amorphous SiO2 with 1.4 free OH per nm², etch step (*O)2SiF2 + HCl(g) → (*O)SiClF2 + *OH (HCl breaking the Si-O back bond; once the site has reacted with 1 HF), at the Si that starts bonded to F at 1.58, F at 1.58, O at 1.59 and O at 1.61 Å, whose 1.59 Å bond breaks, 1.45 nm² cell | transition-state theory on RPBE//r2SCAN+rVV10 (remark: r2SCAN+rVV10 missed its lab check on barriers; one patch of a glass that a learned potential made; one site of one small amorphous model; the surface is metastable, as it has a lower form) | log₁₀ of the barrier-crossing rate (s⁻¹ per free site) from the gas phase at 25 °C and 1 Torr: -30.1 | log₁₀ of the barrier-crossing rate (s⁻¹ per free site) from the gas phase at 250 °C and 1 Torr: -16.5 | log₁₀ of the barrier-crossing rate (s⁻¹ per free site) from the gas phase at 600 °C and 1 Torr: -9.2